Computed values

We ran r2SCAN on a Zn atom (bonded to 4 O; 3.57 Å from the defect) at an O vacancy holding two H (charge +2; as one H on metal and a hydroxyl; the missing O was bonded to 2 In and 2 Zn; nearest metals Zn at 2.0 Å, In at 2.1 Å, In at 2.6 Å, Zn at 3.0 Å and Zn at 3.0 Å) in a-In-Zn-O (cation ratio In:Zn = 1:2) (remark: such values missed their lab check; a learned potential made the glass) and found that its QCC C_Q for Zn-67 is 22.5 MHz and its η_Q is 0.78.
We ran HSE06 on r2SCAN geometries on a Zn atom (bonded to 3 O; to 4 O without the defect; 1.63 Å from the defect) at an O vacancy (charge 0; the missing O was bonded to 2 In and 2 Zn; nearest metals Zn at 1.6 Å, Zn at 1.8 Å, In at 1.9 Å, In at 2.8 Å and Zn at 2.9 Å) in a-In-Zn-O (cation ratio In:Zn = 1:3) (remark: such values missed their lab check; a learned potential made the glass) and found that its QCC C_Q for Zn-67 is -12.9 MHz.
We ran LAK on r2SCAN geometries on a Zn atom (bonded to 4 O; 3.66 Å from the defect) at an O vacancy (charge +2; the missing O was bonded to 1 Ga and 3 Zn; nearest metals Ga at 2.1 Å, Zn at 2.2 Å, Zn at 2.4 Å, Zn at 3.1 Å and Zn at 3.1 Å) in a-Ga-Zn-O (cation ratio Ga:Zn = 1:2) (remark: such values missed their lab check; a learned potential made the glass) and found that its QCC C_Q for Zn-67 is 40.7 MHz.
We ran r2SCAN on a Zn atom (bonded to 4 O at 1.92 to 2.01 Å) in amorphous InGaZnO4 of low density (5.24 g/cm³) (defect-free, quenched sample 1) (remark: such values missed their lab check; a learned potential made the glass; the sign means little, as η is near 1) and found that its QCC C_Q for Zn-67 is 20.3 MHz and its η_Q is 0.96.
We ran LAK on r2SCAN geometries on a Zn atom (bonded to 4 O; 3.32 Å from the defect) at interstitial H (charge -1; as H on metal; nearest metals Zn at 1.6 Å, Ga at 1.8 Å, In at 3.0 Å, In at 3.2 Å and Zn at 3.3 Å) in amorphous InGaZnO_x (In/Ga/Zn molar ratio 2/1/1) (remark: such values missed their lab check; a learned potential made the glass; usually not the lowest form at this charge) and found that its QCC C_Q for Zn-67 is -18.5 MHz.
When a Zn atom (bonded to 3 O; 1.90 Å from the defect) at an O vacancy (charge 0; the missing O was bonded to 4 Zn; nearest metals Zn at 1.4 Å, Zn at 1.9 Å, Zn at 1.9 Å, Ga at 3.3 Å and Zn at 3.5 Å) in a-Ga-Zn-O (cation ratio Ga:Zn = 1:5) is calculated with r2SCAN (remark: such values missed their lab check; a learned potential made the glass), the QCC C_Q for Zn-67 is 26.6 MHz and the η_Q is 0.14.
When a Zn atom (bonded to 4 O at 1.90 to 2.01 Å) in amorphous InGaZnO_x (In/Ga/Zn molar ratio 5/1/3) (defect-free quenched configuration #2) is calculated with r2SCAN (remark: such values missed their lab check; a learned potential made the glass), the QCC C_Q for Zn-67 is 16.8 MHz and the η_Q is 0.27.
We ran LAK on r2SCAN geometries on a Zn atom (bonded to 4 O; 3.67 Å from the defect) at interstitial H (charge -1; as a hydroxyl; nearest metals Zn at 2.4 Å, Zn at 2.4 Å, Zn at 2.5 Å, In at 2.8 Å and In at 2.9 Å) in amorphous InGaZnO_x (In/Ga/Zn molar ratio 3/1/2) (remark: such values missed their lab check; a learned potential made the glass; metals trap two of the electrons, and in HSE06 such forms are almost never as stable as charge +1; the sign means little, as η is near 1) and found that its QCC C_Q for Zn-67 is -9.0 MHz.